formula, case, method, remark, "base-10 logarithm of the per-site net rate in s⁻¹ at 250 °C, assuming no competing reactions", "base-10 logarithm of the per-site net rate in s⁻¹ at 400 °C, assuming no competing reactions", "base-10 logarithm of the per-site net rate in s⁻¹ at 550 °C, assuming no competing reactions"
pristine W(110), "reaction MoF6 → MoF5* + F* at a full inhibitor layer of butanethiol (bound by BuSH → C4H9S* + ½ H2; 6.1 per nm²), surface cell area 1.48 nm², p = 10 Pa", transition-state theory on optB88-vdW//r2SCAN+rVV10, "not checked against measurements; each molecule is taken to wait as the bound ion; from a constrained structure, not a true saddle; other bonds change too; the adsorbed precursor is ionized, so this holds only at about one per cell; the inhibitors move aside, over an unknown barrier; the top may be a constrained point on the way into the layer; with estimated vibrations", -9.1, -5.1, -4.8